First-principles data

formula, system, functional, remark, "rate coefficient for ionization by electron impact (Maxwell–Boltzmann distribution, k_BT_e = 2 eV) [m³/s]", "rate coefficient for ionization by electron impact (Maxwell–Boltzmann distribution, k_BT_e = 3 eV) [m³/s]", "rate coefficient for ionization by electron impact (Maxwell–Boltzmann distribution, k_BT_e = 5 eV) [m³/s]", "rate coefficient for ionization by electron impact (Maxwell–Boltzmann distribution, k_BT_e = 10 eV) [m³/s]"
gaseous GaCl3(AsH3), name: (arsine)trichlorogallium, binary-encounter-Bethe (BEB) theory on Hartree-Fock orbitals with an ωB97M-V threshold, not checked against measurements, 2.7e-16, 2.7e-15, 2e-14, 1.1e-13
gaseous YHCl2, name: dichlorohydridoyttrium, binary-encounter-Bethe (BEB) theory on Hartree-Fock orbitals with an ωB97M-V threshold, not checked against measurements; Hartree-Fock's electronic state may differ from DFT's, 2.7e-16, 2.4e-15, 1.7e-14, 8.3e-14
gaseous Mo(CO)(PH3), name: carbonyl(phosphine)molybdenum, binary-encounter-Bethe (BEB) theory on Hartree-Fock orbitals with an ωB97M-V threshold, not checked against measurements; Hartree-Fock's electronic state may differ from DFT's; a ground state's spin is unsure, 1.6e-15, 7.4e-15, 3.2e-14, 1.2e-13
gaseous TiCl3(NHMe), name: trichloro(methylamido)titanium, binary-encounter-Bethe (BEB) theory on Hartree-Fock orbitals with an ωB97M-V threshold, not checked against measurements; Hartree-Fock's electronic state may differ from DFT's, 2.5e-16, 2.5e-15, 1.9e-14, 1.1e-13
gaseous Ga(O)H, name: hydridooxogallium, binary-encounter-Bethe (BEB) theory on Hartree-Fock orbitals with an ωB97M-V threshold, not checked against measurements, 1.9e-16, 1.4e-15, 8.3e-15, 3.9e-14
gaseous Zn(SH), name: (sulfanyl)zinc, binary-encounter-Bethe (BEB) theory on Hartree-Fock orbitals with an ωB97M-V threshold, not checked against measurements, 5.3e-16, 3.3e-15, 1.6e-14, 6.7e-14
gaseous InCl(OtBu), name: (tert-butoxo)chloroindium, binary-encounter-Bethe (BEB) theory on Hartree-Fock orbitals with an ωB97M-V threshold, not checked against measurements, 3.9e-16, 3.2e-15, 2.2e-14, 1.2e-13
gaseous AcOtBu, name: tert-butyl acetate, binary-encounter-Bethe (BEB) theory on Hartree-Fock orbitals with an ωB97M-V threshold, not checked against measurements, 1.8e-16, 1.8e-15, 1.5e-14, 9.6e-14
gaseous SeO, name: selenium monoxide, binary-encounter-Bethe (BEB) theory on Hartree-Fock orbitals with an ωB97M-V threshold, not checked against measurements, 1.5e-16, 1.2e-15, 7.2e-15, 3.6e-14
gaseous SnOI, name: iodooxotin, binary-encounter-Bethe (BEB) theory on Hartree-Fock orbitals with an ωB97M-V threshold, not checked against measurements, 5.2e-16, 3.7e-15, 2.1e-14, 9e-14
gaseous ZrMeCl, name: chloro(methyl)zirconium, binary-encounter-Bethe (BEB) theory on Hartree-Fock orbitals with an ωB97M-V threshold, not checked against measurements; its ionization threshold is unsure; Hartree-Fock's electronic state may differ from DFT's; a ground state's spin is unsure, 1e-15, 5.2e-15, 2.4e-14, 1e-13
gaseous Ti(OiPr), name: isopropoxotitanium, binary-encounter-Bethe (BEB) theory on Hartree-Fock orbitals with an ωB97M-V threshold, not checked against measurements; Hartree-Fock's electronic state may differ from DFT's; a ground state's spin is unsure, 1.8e-15, 7.3e-15, 2.9e-14, 1.1e-13